Computed values

## monoclinic K$_{3}$NbO(HF$_{2}$)F$_{5}$ in C2/c
r2SCAN shifted to the HSE06 gap results
principal refractive index at 589 nm (axis inclined 4° to c): 1.44
refractive index (589 nm, nearly ⊥ bc plane): 1.46
RI at 589 nm (along b): 1.55